r2SCAN meta-GGA predicts that YInTeO<sub>6</sub> [P-31c, No. 163] has an rms vibrational amplitude of oxygen in the c direction at 298 K of 0.084 Å and a root mean square atomic displacement (O, ⊥ c, 298 K) of 0.078 Å.